Calculated properties

* ZnRh$_3$Cr$_2$ in P4/mmm: v2-sregTM magnetic moment per atom 0.90 μB/atom